Calculated properties

InGaZnO4 in a low-density amorphous state at 4.75 g/cm³, H atom (nearest O at 0.973 and 2.36 Å; its O has Ga at 2.07 Å (which has 5 O), Zn at 2.15 Å (4 O), In at 2.32 Å (5 O)) at interstitial H (charge 0; as a hydroxyl; nearest metals Ga at 2.4 Å, Zn at 2.6 Å, In at 2.7 Å, Ga at 3.2 Å and Zn at 3.2 Å); r²SCAN (remark: a learned potential made the glass; it may ionize in a larger cell); local s spin magnetization inside the PAW sphere: 0.000 electrons
silicon carbodiimide nitride (space group Aea2), selenium replacing nitrogen, site 8b, first coordination shell 1 × C, average site–C distance 1.21 Å; DD-RSH-CAM (remark: this method missed its lab check on levels); zero-phonon line for electron capture in charge state +1: 3.95 eV; Franck-Condon shift d_FC for capture of an electron by a center of charge +1: 1.68 eV; average phonon energy ⟨ħω⟩ for electron trapping at a defect of charge +1: 115 meV; classical barrier for nonradiative electron capture in the +1 charge state: 0.76 eV; emission peak energy for radiative electron capture in charge state +1: 2.26 eV; luminescence band width at room temperature for capture of an electron by the defect with charge +1: 1.05 eV
Rh(CH3C(O)CHC(CH2)O)(CO)2* → Rh(CO)2* + CH3C(O)CHC(CH2)O* on Rh(100); rev-vdW-DF2 (remark: this method puts whole depositions too far uphill); reaction energy at infinite separation of the adsorbed species: -0.14 eV
c-CH(SiH3)CHCHCHCH on Ti5Si3(0001) with mixed Si/Ti termination; RPBE//rev-vdW-DF2 (remark: the same calculation in rev-vdW-DF2 missed its lab check; the program warned about an electronic state; some starts fell apart, so it may be short-lived); adsorption energy ΔE_ads (exothermic negative): -1.64 eV; formation energy E_f with respect to gaseous SiH4, CH4 and H2: 5.04 eV
dissociation of adsorbed H2 into 2 adsorbed H atoms on Mo(321) at an I precoverage of 6.3 nm⁻², slab area 1.11 × 10⁻¹⁴ cm² per cell; RPBE//rev-vdW-DF2 (remark: getting through the layer probably has a higher barrier; the saddle is mainly another motion than the bond's breaking); E_a,rev (from separately adsorbed products): 1.16 eV; apparent activation barrier, referenced to the gas-phase reactant: 0.25 eV
gaseous HfBr(NMe2)2, name: bromobis(dimethylamido)hafnium; G0W0@ωB97X-D3(BJ)//ωB97X-D3(BJ) (remark: not checked against measurements); E_B of occupied level 13 (numbered from the HOMO, degenerate levels grouped): 15.6 eV; E_B of occupied level 14 (numbered from the HOMO, degenerate levels grouped): 15.7 eV; E_B of occupied level 15 (numbered from the HOMO, degenerate levels grouped): 16.2 eV; E_B of occupied level 16 (numbered from the HOMO, degenerate levels grouped): 20.1 eV; E_B of occupied level 17 (numbered from the HOMO, degenerate levels grouped): 22.8 eV; E_B of occupied level 18 (numbered from the HOMO, degenerate levels grouped): 23.1 eV
polar orthorhombic (Pca21) HfO2 with Ti on 12.5% of the cation sites, clamped to the polar phase's (111) plane at +2% biaxial strain, in its own lowest orientation, one quasi-random Hf28Ti4O64 cell; r2SCAN+rVV10 (remark: not checked against measurements); total energy relative to the ferroelectric orthorhombic (Pca2_1) film: 0.0 meV per formula unit
theta-aluminum(III) oxide (space group C2/m), hafnium replacing aluminum adjacent to a missing aluminum atom, charge -1, spin 1/2, on the Al site with 4 O at a mean 1.77 Å and the Al site with 6 O at a mean 1.93 Å, about Cs symmetry, nucleus: O with 4 Al at 1.80 to 2.07 Å, 2.62 Å from the atom with the most spin, mean of 2 alike; r2SCAN on HSE06 geometries (remark: in a test radical the isotropic part was over 25% off the all-electron value); isotropic ¹⁷O hyperfine constant A_iso: -8.53 MHz; ¹⁷O anisotropic HFCC A_aniso (A∥ = A_iso + 2A_aniso): -6.87 MHz
monoclinic zirconium(IV) oxide, palladium replacing zirconium, spin magnetic moments of 0 and 1 μB in charge states 0 and -1, respectively; DD-r2SCAN + one-dimensional multiphonon theory with HSE06 coupling (remark: the host also self-traps holes; other routes probably dominate; such values missed their lab check badly, and real capture can be far faster); hole capture cross-section σ_p at room temperature via direct multiphonon emission, defect charge q = -1 before capture: 4e-20 cm²
gas-phase protolysis Cu(acac)2 + (CH3)2NNH2 → Cu(CH3N(CH3)NH)(acac) + Hacac, Hacac: acetylacetone (enol), acac: acetylacetonate; ωB97M-V//ωB97X-D3(BJ) (remark: this method missed its lab check on transition metals' reaction enthalpies); reaction enthalpy ΔH_r (298 K): 68.2 kJ mol⁻¹; reaction Gibbs energy Δ_rG at 100 °C and 1 bar: 52.4 kJ mol⁻¹; reaction Gibbs energy Δ_rG at 200 °C and 1 bar: 48.4 kJ mol⁻¹; reaction Gibbs energy Δ_rG at 300 °C and 1 bar: 44.5 kJ mol⁻¹; reaction Gibbs energy Δ_rG at 400 °C and 1 bar: 40.7 kJ mol⁻¹
MoS2 (space group P63/mmc), 2H polytype, in shear on (0001) along [1-100], other stresses relaxed; r2SCAN+rVV10; gap between the layers (at 5.2% shear strain): 3.159 Å; gap between the layers (at 5.7% shear strain): 3.163 Å; gap between the layers (at 6.1% shear strain): 3.174 Å; gap between the layers (at 7% shear strain): 3.195 Å
missing As atom near the Al2O3/GaAs(001) interface, As-terminated on the GaAs side, 0.7 Å below the upper Al2O3/As-terminated GaAs(001) interface (interface 1), in the GaAs; r²SCAN (remark: one site in one model; one charge is only metastable; includes a wider rearrangement of the stack; the defect moves or rebonds away from this site; the carrier is trapped on other atoms nearby; the same calculation in HSE06 missed its lab check); thermodynamic charge transition level ε(-1/-2) referenced to the GaAs valence band maximum: 1.28 eV
amorphous Hf2Si2O5N2, reaction Hf-O + H2 → Hf-H + H-O of one molecule with one Hf-O bond, at one 2.11 Å bond picked for a low product, with the attacked Hf bonded to 4 O and 2 N, and the leaving O to 3 Hf at angles of 91° and 122° to the bond; PBE0-D3(BJ) on r2SCAN+rVV10 geometries (remark: not checked against measurements; a learned potential made the glass; the search is unsure in glasses with a metal); energy of the molecular precursor state relative to the gas-phase molecule plus the empty glass: 0.77 eV
a-In–Ga–Zn–O with cation ratio In:Ga:Zn = 1:3:6, O atom (neighbours Zn at 1.95 Å (which has 4 O), Zn at 1.97 Å (4 O), In at 2.14 Å (5 O), In at 2.28 Å (4 O); 3.15 Å from the defect) at an O vacancy (charge 0; the missing O was bonded to 3 In and 1 Zn; nearest metals In at 2.0 Å, Zn at 2.4 Å, In at 2.5 Å, In at 2.5 Å and In at 3.0 Å); LAK with a full core hole on r2SCAN geometries (remark: such values missed their lab check; a learned potential made the glass; it may ionize in a larger cell); shift in the O K-edge absorption threshold with respect to the same atom without the defect: -0.88 eV; O K-edge XAS centroid shift vs. the same atom in the defect-free structure: 0.02 eV
bare Ru(0001) surface, band of the rock of CH3 bonded to N (mixed with the antisymmetric deformation of CH3 bonded to N; the highest in wavenumber of 3 such; 4 modes per cell) at the reacting site after the step Ti(NMe2)4 → Ti(NMe2)3* + NMe2*, computational cell 1.0 nm² in area; r2SCAN+rVV10 (remark: the product may have lower forms); relative weight of the specified vibration in the band: 71 %
non-crystalline In-Zn oxide of metal composition In:Zn = 5:1, Zn atom (bonded to 4 O and 1 H; to 4 O without the defect; 1.85 Å from the defect) at interstitial H (charge -1; as H on metal; nearest metals In at 1.8 Å, Zn at 1.9 Å, In at 2.8 Å, Zn at 2.9 Å and In at 2.9 Å); HSE06 on r2SCAN geometries (remark: such values missed their lab check; a learned potential made the glass; usually not the lowest form at this charge); QCC C_Q for Zn-67: -15.6 MHz
near-interface Ga dangling bond backed by three N, SiO2 on the polar faces of Al0.25Ga0.75N, 0.6 Å into the Al0.25Ga0.75N from interface 1, the metal face, (0001), of Al0.25Ga0.75N against SiO2, total charge 0, reaction: among the atoms of Ga• + HF, a step that breaks F-H and forms Al-F and O-H; HISS (remark: one path at one site in one model; a more direct path may be much lower; an end point may not be fully relaxed; the start is hardly a minimum; the climb out of an intermediate well exceeds this barrier; more than one step, with one saddle converged; no saddle lies above both ends; not checked against measurements); forward activation energy: 0.00 eV
V_Ga near the HfO2/(0001)-oriented GaN interface, 6.1 Å deep in GaN from interface 1, the Ga-polar (0001) face of GaN in contact with HfO2, 4-fold N coordinated; r²SCAN (remark: one site in one model; the same calculation in HSE06 missed its lab check); effective correlation energy U (negative for negative-U behavior), charge state -1: 0.36 eV
freestanding (101)-oriented tetragonal HfO2 (P42/nmc) thin film with a thickness of 6 cation layers, indexed on a 3.6 × 3.6 × 5.2 Å cell, with 2 H2O taken up on each face, doped with 2 N for O and 1 O vacancy per 45 Å² cell, dopants in the outermost cation layer at the face with the lower vacuum level before doping; r2SCAN+rVV10 (remark: not checked against measurements; the doped film is only metastable); minimum distance between N and the oxygen vacancy: 3.48 Å; nearest-neighbor N–N distance: 3.86 Å; shortest distance from O vacancy to N: 2.82 Å; average bond vector change in regions remote from the dopants: 0.15 Å
wurtzite GaN with As on 4.17% of the anion sites, stress-free, Ga48N46As2 cell, single domain; r²SCAN (remark: the same calculation in r2SCAN+rVV10 missed its lab check); piezoelectric strain constant d33: 2.5 pm/V; piezoelectric strain constant d31: -1.2 pm/V; piezoelectric strain constant d15: -2.7 pm/V; d33,f (clamped film, along c): 1.92 pm/V
gaseous ScH(OiPr), name: hydrido(isopropoxo)scandium; ωB97M-V//ωB97X-D3(BJ) (remark: not checked against measurements); adiabatic ionization energy: 5.94 eV
divanadium nitride (space group P-31m), Si dissolved, element-rich limits at μ_i = μ_i(pure element) or where a vacancy formation energy reaches zero, other compounds neglected; PBEsol on r2SCAN geometries (remark: not checked against measurements); activation energy for interstitial diffusion at equilibrium under V-rich conditions, referenced to the most stable site: 3.65 eV; activation energy for interstitial diffusion at equilibrium under N-rich conditions, referenced to the most stable site: 5.34 eV
HfZrO4 (space group Pc), La on Zr's site next to La on Zr's site, polar orthorhombic phase, Hf and Zr in alternate (001) planes, charge -1, spin 1/2, about C1 symmetry, nucleus: O with 2 Hf at 2.08 to 2.13 Å and 2 La at 2.30 to 2.39 Å, 4.59 Å from the atom with the most spin; PBEsol on HSE06 geometries (remark: this charge is never the stable one); isotropic ¹⁷O hyperfine constant A_iso: -3.81 MHz; ¹⁷O anisotropic HFCC A_aniso (A∥ = A_iso + 2A_aniso): -5.31 MHz; ¹⁷O quadrupole coupling constant: -1.65 MHz; net spin within the atom's Voronoi cell: 0.033 electrons
4H-SiC(0001):OH, with a 1:1 ratio of OH to top-layer Si atoms, ordered monolayer of the silanetriol C7H10O3Si (O-H* + R-Si(OH)3 → O-Si(OH)2R* + H2O, R = benzyl), molecules packed at 3.49 per nm², 2 to a cell; r2SCAN+rVV10 on rev-vdW-DF2 geometries (remark: this kind of calculation missed its lab check; on the hexagonally stacked one of this polytype's two terraces; such changes were mostly too negative; the silanes aren't cross-linked; the uncoated slab has two close forms, which differ in work function); coating-induced vacuum level shift without band bending: 0.69 eV
polar orthorhombic (Pca21) ZrO2 with Zn on 3.12% of the cation sites and compensating vacancies on 1.56% of the O sites, (001) film at 0% biaxial strain, one quasi-random Zr31ZnO63 cell, uniform polarization reversal through the tetragonal structure; r²SCAN (remark: not checked against measurements); polarization switching barrier: 29.8 meV per formula unit; reaction energy of polarization switching, E_final − E_initial, without dopant rearrangement: 7.8 meV per formula unit; spontaneous polarization P_s (half the switched charge along c): 47.1 μC/cm²
near-interface O vacancy complexed with 2 H atoms at a-Al2O3/β-Ga2O3(-201), 0.7 angstroms inside the Al2O3 (amorphous) from interface 2; HISS (remark: one site in one model; a metastable level in HSE06; the passivant doesn't stay bonded at the defect; its depth differs with its charge; the same calculation in HSE06 missed its lab check); charge transition level (CTL) +4/+3 with the β-Ga2O3 VBM set to zero: 4.43 eV; charge transition level (CTL) +3/+2 with the β-Ga2O3 VBM set to zero: 2.96 eV
hydroxylated bixbyite In2O3(111), with 3.4 bridging OH per nm², Cl atom (in AlCl2; bonded to Al; accepting an H bond from O) of the adsorbed product of the step O-H* + AlCl3 → O-AlCl2* + HCl, coverage 0.56 per nm²; PBEsol ΔSCF on r2SCAN+rVV10 geometries (remark: its lab check passed, but had no case like this; the product may have lower forms); Cl 2p3/2 BE (vs. E_vac of the adsorbate-free surface, one-point calibration to experiment): 203.67 eV
H impurity in a Σ7 [-111](321) symmetric tilt boundary of BCC W, interstitial, 2.66 solute atoms/nm²; PBEsol + Landauer transport (remark: the same calculation in r2SCAN missed its lab check on pure metals' clean boundaries; may not be converged); ΔRA relative to the clean boundary: -0.020 fΩ m²; resistance-area product: 1.09 fΩ m²; average probability of electron reflection: 49.8 %; G/A (Landauer): 0.4585 ×10¹⁵ S/m²
hexagonal ZnO (P63mc) with As substituting for 2.78% of the Zn atoms (1.2×10²¹ cm⁻³), neutral-dopant supercell, cell held at the pristine r2SCAN lattice, mirror-only site symmetry, spin-orbit coupling omitted; r²SCAN (remark: not checked against measurements; another form is close in energy, and other methods may prefer it); theoretical mean energy of the in-gap impurity band above the valence band maximum: 0.34 eV; theoretical lower edge of the impurity band (IB) in the bandgap relative to E_V: 0.11 eV; theoretical high-energy edge of the impurity band in the forbidden gap, measured from the top of the valence band: 0.44 eV; occupancy of the in-gap impurity band: 100 %; As site-projected character of the impurity band (IB) within the bandgap: 12 %; contribution of the atoms neighboring As to the in-gap impurity band: 62 %
a-In–Ga–Zn–O with cation ratio In:Ga:Zn = 2:1:3, In atom (with a share of the trapped electrons; neighbours O at 2.10, 2.10 and 2.14 Å; nearest metal Zn at 2.59 Å; 3.96 Å from the defect) at interstitial H (charge -1; as a hydroxyl; nearest metals Zn at 2.6 Å, Zn at 2.6 Å, In at 2.6 Å, In at 2.8 Å and In at 2.8 Å); HSE06 ΔSCF on r2SCAN geometries (remark: not checked against measurements; a learned potential made the glass; it may ionize in a larger cell; metals trap two of the electrons, and in HSE06 such forms are almost never as stable as charge +1; includes a lasting rearrangement of the glass; without the cell's charged background, about 0.2 eV higher per unit of positive charge); ΔE_B(In 3d) with respect to the pristine-film In average: -0.94 eV
amorphous Ga-Zn oxide (Ga:Zn = 1:5), Ga atom (bonded to 4 O; 3.45 Å from the defect) at interstitial H (charge -1; as a hydroxyl; nearest metals Zn at 2.3 Å, Zn at 2.5 Å, Zn at 2.8 Å, Zn at 3.0 Å and Zn at 3.4 Å); r²SCAN (remark: such values missed their lab check; a learned potential made the glass; metals trap two of the electrons, and in HSE06 such forms are almost never as stable as charge +1; includes a lasting rearrangement of the glass; the sign means little, as η is near 1); ⁷¹Ga NMR quadrupolar coupling parameter C_Q: -11.3 MHz; η (EFG): 0.94
m-phase HfO2(001) on an amorphous SiO2 layer, Si atom (bonded to 1 F at 1.67 Å and 2 O at 1.70 to 1.86 Å; bonded to the added F; 1.8 Å into the amorphous SiO2 from the interface) at an O vacancy with added 2 F (charge -2; 0.2 Å into the amorphous SiO2 from the interface) in a stack; HSE06 ΔSCF (remark: atoms' shifts narrowly missed their lab check; one small model of the interface; atoms move off their sites; the frozen core made Si's shifts 12% too large in test molecules); ΔE_B(Si 2p) relative to the same atom in the defect-free system: -3.11 eV